First-principles data

r²SCAN+rVV10//rev-vdW-DF2 predicts that decomposition of adsorbed CHCCH to adsorbed CHC and adsorbed CH on the Rh(100) surface (remark: not checked against measurements) has a reaction energy (each species adsorbed separately) of -0.85 eV.
r²SCAN+rVV10//rev-vdW-DF2 predicts that Al(N(CH3)2)3Cl* ⟶ Al(N(CH3)2)2Cl* + N(CH3)2* over Al-terminated D023-ZrAl3(110) (remark: this method puts whole depositions too far uphill) has a reaction energy (each species adsorbed separately) of -1.27 eV.